Calculated properties

At the r2SCAN level, BaPtZn2Ge (I4mm) shows an average atomic basin volume of barium from Bader analysis of 24.5 Å3, an average atomic basin volume of platinum from Bader analysis of 26.7 Å3, an average atomic basin volume of zinc from Bader analysis of 15.8 Å3 and an average atomic basin volume of germanium from Bader analysis of 22.9 Å3. At the r2SCAN level, Mn₃Si₅ (P4̄n2) shows an average atomic basin volume of manganese from Bader analysis of 11.0 Å3 and an average atomic basin volume of silicon from Bader analysis of 12.4 Å3.